DFT results

Rh2AlGaGe (Cm) was studied in PET-OMat-S (machine-learned potential), where its E_mix (ref. Rh₂Ga₂Ge and Rh₂Al₂Ge, both P3̄m1) equals -1.943 meV atom⁻¹.